First-principles data

When CaY(0001) [R-3m] is calculated with r2SCAN, the work function is 3.4 eV.